Simulation summary

At the r2SCAN level, Mg3IrO6 (Ia-3) shows an E_hull (compound itself excluded from the hull) of 40 meV/atom.

At the r2SCAN level, Au2Ta11C9 (No. 160) shows an E_hull (compound itself excluded from the hull) of 14 meV/atom and a D(EF) of 0.32 per eV per atom.

According to r2SCAN+U, CoCrZrO5 (P21/c) has an E_hull (compound itself excluded from the hull) of 78 meV/atom.

According to r2SCAN, BaAlO4 (No. 1) has an E_hull (compound itself excluded from the hull) of 40 meV/atom and a cohesive energy (E_coh) of 5.26 eV/atom.

At the r2SCAN+rVV10 level, ZrYAsS5 (No. 4) shows an E_hull (compound itself excluded from the hull) of 88 meV/atom and a cohesive energy (E_coh) of 5.02 eV/atom.

According to r2SCAN, Mn4W2TaB4 (No. 139) has an E_hull (compound itself excluded from the hull) of 128 meV/atom and a D(EF) of 0.49 per eV per atom.

According to r2SCAN, AuPtAgO2 (No. 10) has an E_hull (compound itself excluded from the hull) of 40 meV/atom and a D(EF) of 0.28 per eV per atom.

At the r2SCAN level, Mo3VNa2K2O12 (No. 99) shows an E_hull (compound itself excluded from the hull) of 38 meV/atom.